Calculated properties

According to r²SCAN, orthorhombic Sc5PBi3As (space group Imm2) has a mean distance from As to its 6 nearest neighbours of 2.798 Å.
At the r²SCAN+D3(BJ) level, Sb7As (space group Fmm2) shows a mean distance from As to its 6 nearest neighbours of 3.081 Å.
According to r²SCAN, Bi2Sb2As3P (space group Cm) has a mean distance from As to its 6 nearest neighbours of 3.043 Å and a mean distance from P to its 6 nearest neighbours of 3.031 Å.
At the r²SCAN level, Y6As2P3Bi (space group C2) shows a mean distance from As to its 6 nearest neighbours of 2.918 Å and a mean distance from P to its 6 nearest neighbours of 2.885 Å.
At the PBEsol level, monoclinic Al10As3P5Sb2 (space group Pm) shows a mean distance from As to its 6 nearest neighbours of 2.584 Å and a mean distance from P to its 6 nearest neighbours of 2.540 Å.
At the rVV10 level, Te4As3PS2 (space group Cm) shows a mean distance from As to its 6 nearest neighbours of 2.824 Å and a mean distance from P to its 6 nearest neighbours of 2.852 Å.